Simulation summary

BST 50/50 (BaSrTi2O6) [P4/mmm, #123], (110) in-plane biaxial strain of -1.5%, no out-of-plane cell relaxation / r²SCAN / electron band mass: 0.61 m_0
WMo3S3Se5 [P3m1], -3.6% biaxial strain in the (0001) plane / LDA (remark: doubtful: the gap is so narrow that the bands may be inverted) / electron band mass: 0.50 m_0
Bi2FeAlO6 [Pmm2, #25], (001) in-plane biaxial strain of +2%, no out-of-plane cell relaxation / rev-vdW-DF2 (remark: not the ground state; doubtful) / electron band mass: 2.50 m_0
GaAl6SbAs6 [Cm, #8] / AM05 (remark: doubtful) / electron band mass: 0.33 m_0
NaZnHBr2 [Pmmm] / r2SCAN+D3(BJ) / electron band mass: 0.69 m_0
half-Heusler TiPtGe [F-43m], -0.8% biaxial strain in the (001) plane / PBEsol (remark: doubtful) / electron band mass: 0.51 m_0
Ge3SSeTe [P3m1, #156] / r²SCAN / electron band mass: 0.26 m_0
Ga2PAs [Pmn2_1, #31], biaxial ε_∥ = +2%, (001) plane / mBJ (remark: doubtful) / electron band mass: 0.34 m_0
YScAl2N4 [Pmm2], -1% biaxial strain in the (001) plane / LDA / electron band mass: 0.34 m_0
InGaS3 [C2/m, #12], biaxial ε_∥ = +2%, (100) plane / PBE / electron band mass: 0.11 m_0
BP [P-6m2] / rev-vdW-DF2 / electron band mass: 0.34 m_0; vs expt.: BP (zincblende, F-43m): electron mass = 0.67 m_e (300 K)
WMoS2Se2 [P-3m1, #164] / PBE+D3(BJ) / electron band mass: 0.64 m_0
Cd4GeSiO8 [P3m1, #156] / PBEsol / electron band mass: 0.25 m_0
SnGeSi2O8 [Cmm2, #35], biaxial ε_∥ = -0.8%, (100) plane / PBEsol+D3 / electron band mass: 0.32 m_0
gamma-TaNO, -0.5% strain applied along the [010] axis / rev-vdW-DF2 / electron band mass: 1.09 m_0
WMoSe2Te2 [P-6m2], +2.25% uniaxial strain along [1-100], other dimensions held / PBE+rVV10L / electron band mass: 0.48 m_0